Calculated properties

LDA gives Ca2AuP in Fm-3m an incompressibility of 68 GPa. SevenNet-0 (machine-learned potential) gives RhIrBaO₆ in P312 (-1% uniaxial strain along [0001]) a lowest zone-center optical phonon frequency (negative if imaginary) of 83.19 1/cm. PBEsol gives CdHgS₂ in Cm a theoretical minimum direct band gap of 0.188 eV. PET-OMAD-S+D3(BJ) (machine-learned potential) gives BaSeSO6 in R3 (-0.8% biaxial strain in the (0001) plane) a lowest zone-center optical phonon frequency (negative if imaginary) of 45.68 1/cm. PBEsol predicts that ZnPt₂Ag in I4̄m2 (on the lattice of RhPt2Zn) has a resistivity–mean free path product in the basal plane of 11.99 10⁻¹⁶ Ω m² and a c-axis resistivity–mean free path product of 8.096 10⁻¹⁶ Ω m². HSEsol predicts that In₂Ir₂Sr in I4/mmm has an average DOS within approximately ±0.2 eV of the Fermi level of 0.350 states/eV per atom. MACE-MPA-0 (machine-learned potential) gives H₄MgCdO₄ in P1 a volume of 9.3 A^3/atom. PBEsol+DMFT predicts that manganese aluminum boride MAB phase (+2% uniaxial strain along [100]) has a largest lasting magnetic moment of any d shell in the paramagnetic regime of 0.493 μ_B, a largest instantaneous d-shell magnetic moment of 1.879 μ_B and a mass enhancement factor of 1.666. r2SCAN predicts that HfSe in P63/mmc has a lowest zone-center optical phonon frequency (negative if imaginary) of 112.7 1/cm. PBEsol predicts that ScLiRb₂F₆ in Fm3̄m (on the lattice of Rb2LiGaF6) has a static ε_r of 8.2. HISS predicts that LuFe2Si2 in I4/mmm has a volume of 14.0 A^3/atom. HSE06 gives Cu₂SiSTeSe in P2₁ a theoretical minimum direct band gap of 1.671 eV. PBEsol+D3 predicts that Ca2AlBiO6 in R3 has a conduction-band effective mass of 0.53 m_e. r2SCAN gives CdCuAgSiS₄ in I4̄ a lowest zone-center optical phonon frequency (negative if imaginary) of 45.72 1/cm. r2SCAN gives Y₃AsTe₂ in P3̄m1 (-0.75% biaxial strain in the (0001) plane) a volume of 27.5 A^3/atom. G0W0+BSE predicts that InCdMoF₆ in P312 has a binding energy of the lowest Q = 0 exciton of 3.199 eV and an E_opt (first bright exciton) of 3.108 eV. LAK predicts that Ca₂LiNSe in P4/mmm has a theoretical minimum direct band gap of 1.322 eV. SOGGA gives L12 CoNi₃ in Pm3̄m (+0.8% biaxial strain in the (001) plane) a volume of 10.4 A^3/atom. MACE-MPA-0 (machine-learned potential) predicts that Cu₄RhNb in F4̄3m has an incompressibility of 189 GPa. PBEsol gives Y₄Ca₂SO₇ in R3m an incompressibility of 103 GPa. LDA predicts that Sn₃HfSe₈ in P3̄m1 has a theoretical energy band gap of 0.00 eV. optB86b-vdW gives Li₅NaH₄At₂ in C222 an E_form of -0.62 eV/atom. rVV10 gives VHfSe₃Te in P3m1 an E_form of -0.77 eV/atom. PBEsol predicts that Cu₂PtSc in P4/mmm (at 10 GPa) has an average DOS within approximately ±0.2 eV of the Fermi level of 0.630 states/eV per atom and a mean carrier speed at the Fermi energy of 4.000 10⁵ m/s.